Within DFT-PBEsol, the (11-20) surface plane of HgZn₂S₃ (R3m, rhombohedral) (5.8 Å thick film) is found to have a surface energy of 0.37 J/m².

Within HSEsol, a neutral Pd-on-Ge antisite (site 2 of 3) in Y2Pd3RhGe4 (P-4m2) (40-atom cell) is found to have a density of states within about 0.4 eV of the Fermi level of 0.389 states/eV per atom.

Within HSEsol, MnGaB (Cmmm) is found to have a density of states within about 0.2 eV of the Fermi level of 0.096 states/eV per atom.

TiSnS₄ (P2₁/c, monoclinic) was studied in PET-OMAD-S (machine-learned potential) (remark: without LO-TO splitting), where its highest zone-center phonon equals 344 cm⁻¹.

Within DFT (r2SCAN), a neutral B interstitial in ZrTaSi (P4/nmm) (24-atom cell) is found to have a largest shift of a host atom of 0.304 Å.

Hf₂Ni (I4/mcm, tetragonal) was studied in DFT-PBEsol, where its density of states within about 0.2 eV of the Fermi level equals 1.026 states/eV per atom.

MgScGa (P31m, trigonal) was studied in DFT (LDA), where its density of states within about 0.4 eV of the Fermi level equals 0.471 states/eV per atom.

Within rev-vdW-DF2, Mg₃Y₃Au₂Ga (P-62m, hexagonal) is found to have a density of states within about 0.4 eV of the Fermi level of 0.625 states/eV per atom.

ordered ZrS₁.₅Se₀.₅ (Pmn2₁, orthorhombic) was studied in r2SCAN+D3(BJ), where its formation energy equals -1.80 eV per atom.

Within DFT (r2SCAN), Sr₂Pd₂Al (Fdd2, orthorhombic) is found to have a density of states within about 0.2 eV of the Fermi level of 0.513 states/eV per atom.

Within DFT-PBEsol, the (10-10) surface plane of LaAg₃Zn₂ (P6₃/mmc, hexagonal) (3.9 Å thick film) is found to have a computed band gap of 0.00 eV.

The (100) surface plane of Cu₅Ge (Cmmm, orthorhombic) (3.6 Å thick film) was studied in DFT (r2SCAN), where its mean distance to the nearest neighbour equals 2.464 Å, its distance between the film's outermost nuclei equals 1.859 Å and its shortest distance between two atoms equals 2.428 Å.